First-principles data

RPBE predicts that an Y6FeBi2(11-20) slab [#189] has a ΔE_H (RPBE) of -0.93 eV, a CH3 adsorption energy (RPBE) of 0.07 eV and a RPBE adsorption energy of H relative to that of CH3 of -1.00 eV. RPBE gives the (10-10) surface of PuIr3B2 [P6/mmm] a ΔE_H (RPBE) of -0.90 eV, a ΔE_S (RPBE) of -2.527 eV and a ΔE_H* − ΔE_S* (RPBE) of 1.62 eV. RPBE predicts that a WRu6In5(010) slab [#65] has a ΔE_H (RPBE) of -0.25 eV, a ΔE_S (RPBE) of -1.135 eV and a ΔE_H* − ΔE_S* (RPBE) of 0.89 eV. RPBE gives an inverse trirutile V2WO6(110) slab a ΔE_H (RPBE) of -0.16 eV. RPBE gives a GdFe3Al9(021) slab [#12] a ΔE_H (RPBE) of -0.58 eV, a CH3 adsorption energy (RPBE) of 0.28 eV and a RPBE adsorption energy of H relative to that of CH3 of -0.86 eV. RPBE predicts that an Y4Cu2AuSb8(101) slab [#121] has a ΔE_H (RPBE) of -0.22 eV, an OH adsorption energy (RPBE) of -1.03 eV and a RPBE adsorption energy of H relative to that of OH of 0.80 eV. RPBE gives a TiGa4C4(0001) slab [#164] a ΔE_H (RPBE) of -0.26 eV. RPBE predicts that a Ca2Ga3(010) slab [#63] has a ΔE_H (RPBE) of -0.02 eV. RPBE gives the (010) facet of LaYO2(O2) [#8] a ΔE_H (RPBE) of -1.12 eV. RPBE predicts that a Ti4BN2(130) slab [#63] has a ΔE_H (RPBE) of -1.242 eV. RPBE predicts that the (10-12) surface of YHf2N3 [P-3m1] has a ΔE_H (RPBE) of -0.42 eV, a ΔE_N (RPBE) of 0.73 eV and a ΔE_H* − ΔE_N* (RPBE) of -1.144 eV. RPBE predicts that a Zr2ZnN(0001) slab [#194] (slab: large) has a ΔE_H (RPBE) of -1.312 eV. RPBE predicts that the (10-10) surface of Ca3Cu8Sn4 [P63mc] (slab: large) has a ΔE_H (RPBE) of -0.54 eV, a ΔE_O (RPBE) of -1.68 eV and a ΔE_H* − ΔE_O* (RPBE) of 1.14 eV. RPBE gives Sc4Sb3Se [#65] (remark: +0.38 eV on another face) a ΔE_H (RPBE) of 0.62 eV. RPBE gives the (010) surface of Mn5B6 [Cmmm] (slab: large) a ΔE_H (RPBE) of -0.03 eV, a ΔE_Cl (RPBE) of -1.10 eV and a ΔE_H* − ΔE_Cl* (RPBE) of 1.08 eV. RPBE gives a Bi3Se4(0001) slab [#166] a ΔE_H (RPBE) of 0.38 eV. RPBE predicts that a CsTl4Bi2(100) slab [#136] (remark: relaxed again to an a axis 6% longer than its try's) has a ΔE_H (RPBE) of 0.25 eV. RPBE predicts that a VFe6Ge(001) slab [#123] has a ΔE_H (RPBE) of -0.36 eV, a CH3 adsorption energy (RPBE) of 0.70 eV and a RPBE adsorption energy of H relative to that of CH3 of -1.06 eV. RPBE gives a NbPd6Zn(001) slab [#123] a ΔE_H (RPBE) of -0.11 eV. RPBE predicts that the (001) surface of Nb2Se [C2/m] has a ΔE_H (RPBE) of -0.10 eV, an OH adsorption energy (RPBE) of -0.53 eV and a RPBE adsorption energy of H relative to that of OH of 0.43 eV. RPBE gives the (11-3) surface of ZrNi3Si2 [C2/m] a ΔE_H (RPBE) of -0.62 eV. RPBE predicts that a L12 FeNi3(111) slab has a ΔE_H (RPBE) of -0.43 eV, a ΔE_N (RPBE) of 0.13 eV and a ΔE_H* − ΔE_N* (RPBE) of -0.558 eV. RPBE predicts that a VRuP2(101) slab [#11] (slab: large) has a ΔE_H (RPBE) of -0.267 eV. RPBE predicts that a BaRu2Ge2(100) slab [#139] (slab: large) has a ΔE_H (RPBE) of -0.658 eV, a CO adsorption energy (RPBE) of -2.33 eV and a RPBE adsorption energy of H relative to that of CO of 1.68 eV.